{"formula": "rhombohedral CN3Nb3Ti", "sg": "No. 160", "case": "(11-20) surface plane, film 7.7 angstroms in thickness", "xc": "MS0", "work function [eV]": 3.43}
{"formula": "cubic HgPd", "sg": "No. 198", "case": "(110) surface plane, film 11.0 angstroms in thickness", "xc": "HSE06", "work function [eV]": 4.42}
{"formula": "trigonal In2NTi6", "sg": "No. 164", "case": "(10-10) surface plane, film 15.3 angstroms in thickness", "xc": "HSE12s", "work function [eV]": 4.20}
{"formula": "tetragonal AgAuHf", "sg": "No. 129", "case": "(100) surface plane, film 10.3 angstroms in thickness", "xc": "PBEsol", "work function [eV]": 3.91}
{"formula": "orthorhombic Al3Pd", "sg": "No. 62", "case": "(100) surface plane, film 6.7 angstroms in thickness", "xc": "BEEF-vdW", "work function [eV]": 4.27}
{"formula": "tetragonal GaIn2Te3", "sg": "No. 139", "case": "(100) surface plane, film 6.4 angstroms in thickness", "xc": "PBEsol", "work function [eV]": 4.70}
{"formula": "monoclinic Au2PdZn6", "sg": "No. 12", "case": "(001) surface plane, film 7.8 angstroms in thickness", "xc": "LDA", "work function [eV]": 4.91}
{"formula": "Ni4Pd", "case": "thin (100)-oriented layer, ~7 Å slab cut parallel to the {211} planes of the cubic parent structure", "xc": "WC", "work function [eV]": 4.93}
{"formula": "NbVSb4", "sg": "Cm", "case": "(010) surface, 3.6 Å film", "xc": "vdW-DF2", "work function [eV]": 4.57}
{"formula": "tetragonal AgNi2Si", "sg": "No. 123", "case": "(110) surface plane, film 7.7 angstroms in thickness", "xc": "HSE06", "work function [eV]": 4.49}
{"formula": "Ag3PtZn4", "case": "thin (110)-oriented layer, ≈8 Å thick, Ag → Au substitution at the outermost Ag sites", "xc": "PBEsol", "work function [eV]": 4.79}
{"formula": "tetragonal LaRhSn3", "sg": "No. 107", "case": "(100) surface plane, film 4.7 angstroms in thickness", "xc": "HSE06", "work function [eV]": 4.30}
{"formula": "Hf5AlPb2", "case": "(101) film, about 7 Å thick, with Bi for the outermost Pb", "xc": "TM", "work function [eV]": 3.69}
{"formula": "tetragonal Al3V2", "sg": "No. 83", "case": "(100) surface plane, film 9.0 angstroms in thickness", "xc": "r2SCAN", "work function [eV]": 3.90}
{"formula": "Ta3V2C5", "sg": "I4/mmm", "case": "(110) surface, 4.3 Å film", "xc": "HSE06", "work function [eV]": 3.30}
{"formula": "triclinic In2LaPd8", "sg": "No. 2", "case": "(010) surface plane, film 12.3 angstroms in thickness", "xc": "N12", "work function [eV]": 4.25}
{"formula": "SnMoSe4", "sg": "Cm", "case": "sheet, 4 layers", "xc": "r²SCAN+rVV10", "work function [eV]": 5.60}
{"formula": "cubic Cs2F6Hg", "sg": "No. 225", "case": "(110) surface plane, film 9.6 angstroms in thickness", "xc": "mBEEF", "work function [eV]": 7.66}
{"formula": "β-wolfram", "case": "(311) surface plane, film 3.6 angstroms in thickness", "xc": "r2SCAN", "work function [eV]": 4.64, "measured": "W (Im-3m): work function 4.55 eV ((311) face, 300 K, thermionic electron beam method)"}
{"formula": "monoclinic GaLa4Sb", "sg": "No. 15", "case": "(100) surface plane, film 8.2 angstroms in thickness", "xc": "r2SCAN", "work function [eV]": 2.62}
{"formula": "WVO4", "sg": "P-421m", "case": "(001) surface, 11.1 Å film", "xc": "rMS-RPBEl", "work function [eV]": 4.67}
{"formula": "tetragonal BiNbZr2", "sg": "No. 123", "case": "(110) surface plane, film 15.5 angstroms in thickness", "xc": "AM05", "work function [eV]": 3.72}
{"formula": "orthorhombic FeGeTa", "sg": "No. 62", "case": "(010) surface plane, film 3.8 angstroms in thickness", "xc": "r2SCAN", "remark": "doubtful", "work function [eV]": 4.40}
{"formula": "cubic CoGaPtSc", "sg": "No. 216", "case": "(110) surface plane, film 6.5 angstroms in thickness", "xc": "r2SCAN", "remark": "doubtful", "work function [eV]": 4.02}
{"formula": "orthorhombic AlGa4La", "sg": "No. 63", "case": "(110) surface plane, film 12.9 angstroms in thickness", "xc": "LDA", "work function [eV]": 3.51}
{"formula": "cubic ytterbium trialuminide", "sg": "No. 221", "case": "(111) surface plane, film 9.7 angstroms in thickness", "xc": "PBEsol", "work function [eV]": 3.71}
{"formula": "tetragonal Ag8Au", "sg": "No. 139", "case": "(100) surface plane, film 4.3 angstroms in thickness", "xc": "HSE06", "remark": "doubtful", "work function [eV]": 4.07}
{"formula": "Ba2AuSe", "sg": "Pmmn", "case": "(010) surface, 13.1 Å film", "xc": "SOGGA", "work function [eV]": 2.45}
{"formula": "AlSn4", "sg": "Ccce", "case": "(001) surface, 13.2 Å film", "xc": "PBEsol", "work function [eV]": 4.27}
{"formula": "trigonal AlLa2Pd6", "sg": "No. 164", "case": "(10-10) surface plane, film 14.9 angstroms in thickness", "xc": "HSE06", "work function [eV]": 3.16}
{"formula": "SrCu3Si2", "sg": "P63/mmc", "case": "(10-10) surface, 10.4 Å film", "xc": "PBEsol", "work function [eV]": 4.20}
{"formula": "tetragonal Au4Cu", "sg": "No. 87", "case": "(100) surface plane, film 12.8 angstroms in thickness", "xc": "TM", "work function [eV]": 4.92}